1. P on Si's site with added H near the interface of nitrided SiO2 on the polar faces of 4H-SiC, 0.7 Å into the 4H-SiC from interface 1, the Si face, (0001), of 4H-SiC against nitrided SiO2: HSE06 (remark: one site in one model; its depth differs with its charge) net spin moment (charge state +1) 1 μB, largest Hirshfeld spin of one atom, on P (charge state +1) 0.44 μB